Computed values

[r2SCAN meta-GGA] monoclinic Se2S [C2, #5]: K0 = 13 GPa
[r2SCAN meta-GGA] monoclinic Cu3TiTa3O11 [C2, #5]: K0 = 203 GPa
[r2SCAN meta-GGA] Zr3Ta2Sn3 [P63/mcm]: K0 = 132 GPa
[r2SCAN meta-GGA] tetragonal GaAlN2 [I-42d, #122]: K0 = 203 GPa
[r2SCAN meta-GGA] pyrite-type plumbic oxide: K0 = 161 GPa [measured: PbO2 (III): bulk modulus = 223 GPa]
[r2SCAN meta-GGA] rhombohedral V3Ru5CuGe [R3m, #160]: K0 = 266 GPa
[r²SCAN+rVV10] orthorhombic Fe2RuTe3Se3 [Pmn21, #31]: K0 = 117 GPa
[r2SCAN meta-GGA] rhombohedral Hf6C3N4 [R3, #146]: K0 = 213 GPa